Calculated properties

When ZrTiN2 (P4/mmm) is calculated with revTPSS (remark: doubtful: it includes the strain energy of another functional's geometry), the ΔHf is -1.77 eV per atom.